First-principles data

Task: estimate the MACE-MPA-0 (machine-learned potential) result for tetragonal Ge2Si (space group I-4m2, no. 119) (+2% equibiaxial strain in (001), other strain components zero).
Answer: energy relative to the unstrained cell 9.044 meV/atom and mean in-plane stress, positive in tension 3.100 GPa

Q: What does DFT-PBE give for rhombohedral LaYAl2O6 (space group R32, no. 155) (ε_[0001] = -1%, uniaxial)?
A: The energy relative to the unstrained cell is 1.166 meV/atom and the uniaxial stress, positive in tension is -3.349 GPa.

Task: estimate the CHGNet 0.3.0 (machine-learned potential) result for hexagonal ScAl3C3 (space group P63/mmc, no. 194) (ε_[0001] = +0.5%, uniaxial).
Answer: energy relative to the unstrained cell 0.155 meV/atom and uniaxial stress, positive in tension 0.784 GPa

Q: What does PBE+D3(BJ) give for demicheleite-(Br) (bismuth thiobromide) (ε_[010] = +3.6%, uniaxial)?
A: The energy relative to the unstrained cell is 4.600 meV/atom and the uniaxial stress, positive in tension is 1.506 GPa.

Q: What does Tersoff (force field) give for monoclinic SiGe (space group Cm, no. 8) ((010) biaxial strain, ε = +0.8%)?
A: The energy relative to the unstrained cell is 1.593 meV/atom and the mean in-plane stress, positive in tension is 1.469 GPa.

Task: estimate the PET-OMat-S (machine-learned potential) result for cubic Mg3CdO4 (space group Pm-3m, no. 221) ((001) biaxial strain, ε = -2%).
Answer: energy relative to the unstrained cell 7.276 meV/atom and mean in-plane stress, positive in tension -5.582 GPa

Q: What does rev-vdW-DF2 give for hexagonal boron nitride (BN) (space group P-6m2, no. 187) (uniaxial strain ∥ [11-20]: +1%, transverse dimensions constant)?
A: The energy relative to the unstrained cell is 2.340 meV/atom and the uniaxial stress, positive in tension is 8.673 GPa.

Task: estimate the Stillinger-Weber (force field) result for tetragonal CdZn3S2Te2 (space group P-4m2, no. 115) ((001) biaxial strain, ε = -0.8%).
Answer: energy relative to the unstrained cell 1.076 meV/atom and mean in-plane stress, positive in tension -0.871 GPa